## rhombohedral MoS₂, free-standing 2D crystal, 2-layer slab
rev-vdW-DF2 results
remark: doubtful
electron affinity: 4.45 eV
experiment: MoS2 (P63/mmc): electron affinity 4 eV